compound  space group  system  functional  remark  result
GdBi  Fm-3m  -  WC  doubtful: the average over energy may be far from the value at the Fermi level itself, and can even change the other way  mean density of states in a window of roughly ±0.2 eV centred on EF 0.233 states/eV per atom; spin polarisation in the vicinity of the Fermi level -26.96 %
Na2AcSbTe4  P2/m  Br_Te defect (next to 1 Ac, 3 Na and 2 Sb), 1 in every 16 substituted  r2SCAN  doubtful  substitution energy -0.79 eV
Sc4TiAl3  P4/mmm  V_Sc⁰ defect, relative to the pure elements, supercell of 32 atoms  PBEsol  -  E_form 2.35 eV
Mo2Ni  I4/mcm  (101) surface, 7.4 Å thick  EAM (force field)  -  surface energy γ 2.25 J/m2
Cr3Fe  R-3m  -  r2SCAN  -  mean atomic volume 11.4 Å3/atom
YSc2AlO6  R3  Cu_i⁰ defect, periodic cell with 40 atoms  HSE06  -  displacement d_max of the most displaced host atom 0.304 Å
V5S4  I4/m  P_S defect, 1 in every 12 substituted  PET-OMAD-S (machine-learned potential)  -  substitution energy 0.47 eV
RuAgCuO4  Imma  -  r2SCAN  -  mean density of states in a window of roughly ±0.4 eV centred on EF 0.235 states/eV per atom; spin polarisation in the vicinity of the Fermi level -11.10 %; max. atomic spin moment ms 1.600 μB
TaV2W3  P4/mmm  neutral C interstitial, 24-atom cell, from the pure elements  PBEsol  -  E_form -0.28 eV
MgHg2SeTe2  Cm  (010) surface, 9.0 Å thick  r2SCAN  -  E_vac − E_CBM 4.12 eV
Sc4Hf3TaN8  R-3m  P_N defect (next to 3 Hf and 3 Sc), 1 in every 16 substituted  HSE06  -  substitution energy 3.76 eV
Al4N2PAs  P3m1  (11-20) surface, 7.0 Å film  r2SCAN  -  calculated bandgap 1.87 eV